First-principles data

According to harmonic transition-state theory on RPBE//rev-vdW-DF2, the bond-breaking step that turns adsorbed SiCl2F2 into adsorbed SiCl2F plus fluorine adatom on Ni/Si-terminated NiSi(111) (remark: the saddle is mainly another motion than the bond's breaking) has a log10 of the reverse rate coefficient in s⁻¹ per surface site at 300 °C, for unit coverages of the reacting species of -4.4 and a log10 of the reactive sticking coefficient at 300 °C of -13.8.

According to LAK on r2SCAN geometries, an In atom (bonded to 5 O; 3.67 Å from the defect) at interstitial H (charge -1; as H on metal; nearest metals Zn at 1.7 Å, In at 1.8 Å, Zn at 2.6 Å, Ga at 3.2 Å and Zn at 3.2 Å) in amorphous In-Ga-Zn-O (In:Ga:Zn = 1:1:4) (remark: such values missed their lab check, which had only other elements; a learned potential made the glass; usually not the lowest form at this charge) has a ¹¹⁵In nuclear quadrupole coupling constant (C_Q) of -273 MHz.

At the HSE06 level, Ni on Zr's site in monoclinic ZrO2 (space group P21/c) shows a d_min(Ni–O), q = -2 of 1.98 Å, a Ni off-site displacement, q = -2 of 0.26 Å, a d_min(Ni–O), q = -3 of 1.95 Å and a Ni off-site displacement, q = -3 of 0.82 Å.

At the rev-vdW-DF2 level, CHCHC adsorbed on Al-terminated Al3Ti(110) (remark: this method missed its lab check) shows a formation energy w.r.t. CH4(g) + H2(g) of 3.66 eV.

At the B2GP-PLYP-D3(BJ)//ωB97X-D3(BJ) level, the gas-phase dissociation Zr(vinyl)Cl3 → ZrCl3 + C2H3 (remark: not checked against measurements) shows a BDE(0 K) of 3.46 eV.

At the PBEsol (partly with r2SCAN force constants) + T-matrix and Boltzmann transport level, Ti on C's site in 4H-SiC (space group P63mc) (4H polytype, hexagonal (h) C site, charge +2, Ti relaxed off the site, like an interstitial beside a vacancy, no free-carrier scattering, 1e20 defects/cm³) (remark: the same calculation in r2SCAN missed its lab check on dopants that give free carriers; the defect's scattering is probably a little low; from a small supercell, whose images affect the defect strongly) shows an average phonon-defect scattering rate at 2 THz of 0.76 ns⁻¹, an average phonon-defect scattering rate at 3 THz of 5.8 ns⁻¹, an average phonon-defect scattering rate at 4 THz of 63 ns⁻¹, an average phonon-defect scattering rate at 6 THz of 140 ns⁻¹, an average phonon-defect scattering rate at 8 THz of 220 ns⁻¹ and an average phonon-defect scattering rate at 12 THz of 210 ns⁻¹.

At the ωB97M-V without VV10//ωB97X-D3(BJ) level, gaseous SiCl3(NEt2) (name: trichloro(diethylamino)silane) (remark: not checked against measurements) shows an electronic contribution to the mean static polarizability of 18.0 Å^3.

According to PBEsol + dilute-defect thermodynamics, Al3Zr (space group I4/mmm) (ZrAl3-type (D0_23), 0.2 at.% Al-rich) (remark: the same calculation in r2SCAN missed its lab check on diffusion in compounds; a lower path may exist) has an apparent basal-plane diffusion activation energy at 300 °C, Al antisite–vacancy complex mechanism, formation plus migration of 3.40 eV and an effective activation energy for divacancy-mediated diffusion in the basal plane at 300 °C (formation + migration) of 4.28 eV.

At the optB88-vdW//rev-vdW-DF2 level, the reaction Si(CH3)2(OCH(CH2N(CH3)2)(CH3))* → dmap* + Si(CH3)2* on Cu(111) (dmap: 1-dimethylamino-2-propoxide) (remark: not checked against measurements) shows a surface reaction energy ΔE, each adsorbate in its own cell of 0.83 eV.

At the r2SCAN+rVV10//rev-vdW-DF2 level, RhCl(CO)(ads) → RhCl(ads) + CO(ads) on N-covered Rh(111), initial N coverage 6.0 atoms nm⁻² (in-plane cell area 1.01 nm²) (remark: the same calculation in rev-vdW-DF2 missed its lab check on clean surfaces' barriers; the layer has a lower arrangement that the search missed; the barrier may be too high, as the path starts above the reactants' lowest state; the layer rearranges into a higher form than its reference, and a lower one may exist; the slab's lower magnetic state isn't used) shows an activation energy from the adsorbed reactant of 0.65 eV, an activation barrier for the back reaction starting from separately adsorbed products of 0.75 eV and a ΔΔE_TS (covered − clean, each vs. gas phase) of 0.98 eV.

At the PBEsol level, off-center Cl on Al's site in Pd2Al3 (space group P-3m1) (the 2d Al site) (remark: not checked against measurements) shows an E_f − E_f,min for Cl sites, Pd-rich limit bounded by zero native defect formation energy of 0.70 eV, an E_f − E_f,min for Cl sites, Al-rich limit bounded by zero native defect formation energy of 2.11 eV and a defect formation energy relative to the lowest-energy Cl site, with chemical potentials halfway between their extremes of 1.36 eV.

According to RPBE//r2SCAN+rVV10, the reaction Zn* + 2 CH3SH(g) → Zn vacancy holding 2 H + Zn(SCH3)2(g) at a top Zn atom (originally bonded to 3 O) on clean wurtzite ZnO(10-10) surface (surface area of 1.34 nm² per cell) (remark: r2SCAN+rVV10 missed its lab check on which materials etch) has a ΔE_overall per atom removed of -0.74 eV.

At the ωB97M-V//r2SCAN+rVV10 level, the reaction Si* + TaCl5(g) → [1 Ta in Si's place, with 1 Cl adsorbed]* + SiCl4(g) at a top Si atom (originally bonded to 4 O) on amorphous SiO2 with 1.4 free OH per nm² (1.45 nm² cell) (remark: not checked against measurements; one patch of a glass that a learned potential made; the site is in a strained three-membered ring; the surface is metastable, as it has a lower form) shows a reaction energy for the conversion step of -0.35 eV.

According to LAK on r2SCAN geometries, an O atom (bonded to 1 Ga and 2 Zn; 3.77 Å from the defect) at interstitial H (charge +1; as a hydroxyl; nearest metals Zn at 2.4 Å, Zn at 2.6 Å, Zn at 2.6 Å, Zn at 3.0 Å and Ga at 3.0 Å) in amorphous Ga-Zn-O with Ga:Zn = 1:5 (remark: such values missed their lab check; a learned potential made the glass) has a ¹⁷O C_Q of 3.69 MHz.

At the r2SCAN level, P-doped SiGe (F-43m, 8.7×10²⁰ cm⁻³, 3.7% of Si sites substituted) (ordered-alloy model without spin-orbit coupling, periodic arrangement of neutral dopant atoms, undoped bulk r2SCAN cell dimensions) (remark: not checked against measurements) shows a host-core-aligned shift of the valence band maximum (VBM) with doping of -0.060 eV, a VBM spectral weight of 98 %, a P contribution to the valence band maximum of 1.5 %, an E_C(doped) − E_C(undoped) with the host cores aligned of -0.057 eV, a fraction of spectral weight preserved at the conduction band edge of 97 % and a P character of the CBM of 3.8 %.

According to CCSD(T)//ωB97X-D3(BJ), electron-impact cracking of AsH(OH) gas to AsH⁺ + OH + 2e⁻ (remark: not checked against measurements) has an E_th (thermochemical, 0 K) of 12.78 eV.

According to PBEsol on r2SCAN+rVV10 geometries, the (10-10)-oriented 180° domain wall in Al0.417In0.583N with the wurtzite structure (IDB* (zigzag) domain wall, one random supercell of 216 sites, no configurational averaging) (remark: not checked against measurements; the path didn't fully converge) has an average domain wall migration barrier per unit area for a one-step advance of a flat wall of 478 mJ/m².

According to r2SCAN with HSE06 band edges, Fe_{Ge} in zinc-blende GeSi (remark: unreliable, as a larger cell changes the relaxation energy greatly; this method missed its lab check on levels) has an average phonon energy ⟨ħω⟩ for hole trapping at a defect of charge -1 of 31 meV.

At the DD-r2SCAN level, Re on Hf's site in monoclinic HfO2 (space group P21/c) (net spin 3 μB at charge 0 and 2 μB at charge -1) shows a mass-weighted displacement ΔQ between charge states 0 and -1 of 1.52 amu^½ Å and a largest atomic displacement between the 0 and -1 charge states of 0.14 Å.

According to PBE0-D3(BJ)//ωB97X-D3(BJ), the gas-phase dissociation Co(CO) → Co + CO (remark: not checked against measurements) has a BDE(0 K) of 1.08 eV.

At the r2SCAN level, interstitial hydrogen paired with off-centre substitutional oxygen on the iridium site in Ir (space group Fm-3m) (108-site cell, pair separation 2.38 Å, no common host neighbours, H with 3 and O with 3 Ir neighbours) shows a relaxation volume difference ΔΩ_rel (pair minus sum of isolated defects) of -0.7 Å^3, a maximum displacement d_max of the host atoms of 0.11 Å, a QTAIM atomic charge q(H) of -0.04 e, a minimum H-Ir distance of 1.84 Å, a QTAIM atomic charge q(O) of -0.80 e and a minimum O-Ir distance of 2.00 Å.

At the TASK level, missing O atom with N added, near the boundary of amorphous Al2O3 on amorphous InGa3Zn2O8 (a-InGa3Zn2O8 side of interface 2, d = 0.8 Å) (remark: one site in one model; the same calculation in HSE06 missed its lab check) shows an ε(+1/-1) − E_VBM, a-InGa3Zn2O8 of 1.34 eV.

At the ωB97M-V//ωB97X-D3(BJ) level, gaseous C6F14 (name: perfluorohexane) shows a C 2p AO contribution to the excess-electron MO (highly stretched anion) of 51 %, a F 2p AO contribution to the excess-electron MO (highly stretched anion) of 38 %, a share of the extra electron's orbital in the much stretched anion that lies outside the free atoms' occupied shells of 5 % and a root-mean-square radius of the extra electron's orbital in the much stretched anion of 1.6 Å.

According to harmonic transition-state theory on rev-vdW-DF2, the reaction Ru(acac)3* → Ru(CH3C(O)CHC(CH2)O)(acac)2* + H* on Ru(0001) precovered with 0.6 acac per nm² (1.59 nm² cell, acac: acetylacetonate) (remark: this method missed its lab check on clean surfaces' barriers; may be too fast, as any rise to the separated fragments isn't counted) has a log10 of the forward rate constant in s⁻¹ at 200 °C of 12.5, a log10 of the forward rate constant in s⁻¹ at 300 °C of 12.6 and a log10 of the forward rate constant in s⁻¹ at 400 °C of 12.7.

According to ωB97M-V//ωB97X-D3(BJ), gaseous PdBr (name: palladium monobromide) has a cation relaxation energy (E_relaxed − E_neutral geometry) of 0.00 eV and a ΔE_relax (anion, neutral geometry → anion geometry) of -0.03 eV.

At the rev-vdW-DF2 with HSE06 band edges level, Pb_{In} in c-In2O3 (Wyckoff 24d, CN = 6 (O), d_avg = 2.19 Å, μ_i = μ_i(elemental phase)) (remark: not checked against measurements) shows a defect formation energy E^f for a mid-gap Fermi level of 1.00 eV and a favoured charge state with the Fermi energy at the middle of the band gap of 1 e.

According to r2SCAN+rVV10, one Bi atom on free-standing monolayer h-BN with a single B vacancy (where it lands) (remark: this method missed its lab check) has a distance of the atom from the monolayer mid-plane of 1.58 Å.

According to HSE06, Hf on In's site with added H near the interface of amorphous HfO2 on amorphous In2O3 (3.0 Å into the amorphous In2O3 from interface 1) (remark: one site in one model; includes a wider rearrangement of the stack; not checked against measurements) has a binding energy of H relative to a free H atom (positive if bound), charge state +3 before and after binding of 3.62 eV, a binding energy E_b referenced to an isolated H atom, positive for a bound state, for the Fermi level at the valence band maximum of amorphous In2O3 of 5.91 eV and a binding energy of H relative to a free H atom (positive if bound), Fermi level at midgap of amorphous In2O3 of 4.89 eV.

At the optB88-vdW//rev-vdW-DF2 level, SiBrI2/C54-TiSi2(131) (Si/Ti-terminated, axis convention a < b < c) (remark: the same calculation in rev-vdW-DF2 missed its lab check; some starts fell apart, so it may be short-lived) shows a reaction energy of formation from gaseous HBr, SiH4, HI and H2 of -4.93 eV.

According to rev-vdW-DF2 on r2SCAN+rVV10 geometries, the reaction Si-N + HF → Si-F + H-N of one molecule with one Si-N bond in amorphous SiOCN with 11% H (modelled as Si40O40N18C10H14) (at one 1.72 Å bond picked as typical, with the attacked Si bonded to 2 O and 2 N, and the leaving N to 3 Si at angles of 118° and 118° to the bond) (remark: not checked against measurements; the glass is a bond-switching model) has an energy of the pre-reaction complex relative to the gas-phase molecule and the bare glass of -0.18 eV.

According to r2SCAN+rVV10, the reaction [S]* + SiH(NMe2)3 → NMe2* + [S]SiH(NMe2)2* (SiH(NMe2)3 = tris(dimethylamino)silane) at a full inhibitor layer of butanethiol (bound by BuSH → C4H9* + S* + ½ H2; 2.7 per nm²) on bare W(110) (1.48 nm² cell) (remark: an unconfirmed saddle) has a d(Si–S) of the reacting pair at the TS of 2.52 Å, a d(Si–N) of the reacting pair at the TS of 2.63 Å and a d(N–W) of the reacting pair at the TS of 2.24 Å.

According to ωB97X-D3(BJ), gaseous SbCl3(NH3) (name: amminetrichloroantimony) has a vibrational zero-point energy of 1.124 eV, a harmonic frequency of the softest vibrational mode of 73 cm⁻¹ and a highest harmonic frequency of 3631 cm⁻¹.